{"compound": "Ti2CoMnO6", "space_group": "R3, No. 146", "method": "RPBE", "remark": "not the ground state", "largest local spin magnetic moment μ_spin [μ_B]": 2.043}
{"compound": "ZnCoSiO4", "space_group": "Imma, No. 74", "system": "under biaxial strain of +2% in the (100) plane", "method": "DFT-LDA", "largest local spin magnetic moment μ_spin [μ_B]": 2.381}